Computed values

At the LAK on r2SCAN geometries level, a Ga atom (bonded to 5 O at 1.82 to 2.10 Å) in a-Ga₂O₃ (pristine, quenched model 8) (remark: such values missed their lab check; a learned potential made the glass) shows a C_Q (e²qQ/h) of ⁷¹Ga of -15.4 MHz.